Calculated properties

compound & system & theory & remark & adiabatic ionization energy (AIE) [eV] \\
\hline
gaseous MoF5(NHMe) & name: pentafluoro(methylamido)molybdenum & PBE0-D3(BJ)//ωB97X-D3(BJ) & not checked against measurements; the ion is at best metastable & 9.64 \\